interstitial O at the coincidence interface of Si-terminated CoSi2(111) with two sheets of graphene, most stable site, one solute atom per 1.10 nm², matched at 3:7 surface cells, rotated by 10.9°, graphene strained by 0.1% and 0.1% by r2SCAN+rVV10 (remark: an idealized interface, with no sites tried inside the graphene) -> nearest Si neighbour distance from the O solute 1.61 angstrom, nearest Co neighbour distance from the O solute 1.91 angstrom, Bader charge of the O solute -1.40 e, site volume of the O solute from Voronoi tessellation 15.9 Å³